Simulation summary

compound & case & functional & remark & result \\
\hline
amorphous InGaZnO4 with 6.9 OH per nm² & band of the bend of OH bonded to Ga and Hf (the higher in wavenumber of 2 such; one mode per cell) at the reacting site after the step O-H* + HfCl4 → O-HfCl3* + HCl, 1.2 nm² cell & r²SCAN+rVV10 & not checked against measurements; one small patch, and a learned potential made the glass; the product may have lower forms & infrared intensity (per cell, field normal to the surface) 74 km/mol \\
Mo on the Si site at the (011) twin boundary in MnP-type NiSi & 1.51 solutes per nm² of boundary & LAK + Landauer transport & the same calculation in r2SCAN missed its lab check on pure metals' clean boundaries; the solute hardly binds there; the solute's site lies off the boundary plane; the solute changed the boundary's structure; may not be converged & specific resistance added to the clean boundary's 0.080 fΩ m²; specific resistance 1.96 fΩ m²; mean electron reflection probability 52.3 %; Landauer conductance per area 0.2668 ×10¹⁵ S/m² \\
SiH$_2$Cl$_2$* dissociation to SiHCl$_2$* + H* on the (111) face of Si-terminated NiSi$_2$ carrying 1.7 PF$_3$ per nm² & surface cell area 1.15 nm² & rev-vdW-DF2 & not checked against measurements; an adsorbed state may be short-lived & reaction energy (each species adsorbed separately) -0.89 eV \\
(101) face of alpha-cristobalite SiO$_2$ carrying 4.9 hydroxyls per square nanometre as single silanols & surface O atom (bonded to H and Si, and to Sr of the adsorbate; 0.1 Å above the adsorbate-free surface's top heavy atom; one of 2 alike) beside reacted Sr(C5Me5)2 (split into C10H15Sr (on O) and C10H16 (with H from the slab, with no bond to the surface)), 0.61 nm⁻² coverage & HSE06 ΔSCF on r²SCAN+rVV10 geometries & its lab check passed, but had no case like this; other products may be lower & core-level O 1s binding energy (from the vacuum level of the adsorbate-free surface, calibrated to one measured line) 539.06 eV; core-level O 1s binding-energy shift (relative to the substrate's own line) 1.10 eV \\
the reaction 3/2 [Cu(Me-amd)]2(g) + 4 Al(CH3)3(g) → Cu3Al(s) + 3 Al(Me-amd)(CH3)2(g) + 6 CH3(g) & Me-amd: N,N'-dimethylacetamidinate & rev-vdW-DF2 & this method missed its lab check, putting depositions too far uphill & electronic reaction energy 4.01 eV; reaction free energy with each gas at 1 bar (200 °C) 1.19 eV; reaction free energy with each gas at 1 bar (300 °C) 0.69 eV; reaction free energy with each gas at 1 bar (400 °C) 0.20 eV \\
alpha-gallium mononitride & interstitial Na, q = +1 & r²SCAN & - & on-site force constant of Na (softest direction) 11.9 eV/Å²; on-site force constant of Na (intermediate direction) 17.4 eV/Å²; on-site force constant of Na (stiffest direction) 17.4 eV/Å² \\
bare Mo(110) & band of the twist of CH2 bonded to two Mo and O (one mode per cell) at the reacting site after the step OMe* → H2C=O* + H* (earlier: OMe is adsorbed alone), 1.1 nm² cell & GGA-PBEsol & not checked against measurements; the product may have lower forms & infrared intensity (per cell, field normal to the surface) 0.1 km/mol \\
β-Si$_3$N$_4$ (10-10) surface without adsorbates & C atom (in C3H9Si; bonded to 3 H and Si; C-Si 1.88 Å) of reacted SiMe3Cl (split into C3H9Si (on N) and Cl (on Si)), 0.76 nm⁻² coverage & r²SCAN on r²SCAN+rVV10 geometries & other products may be lower & Bader charge of C (ground state) -0.67 e; Bader charge of C (with the core hole, counting its charge) -1.39 e; adsorbate's gain of Bader electrons with the core hole (which overstates the charge transfer) 0.11 \\